First-principles data

r2SCAN+rVV10 predicts that Dy5GeSe4 (I4/m) has a mean atomic volume of 23.7 Å³ per atom.
HSE06+D3 gives CdAl4As4Se (R3m) a mean atomic volume of 23.0 Å³ per atom.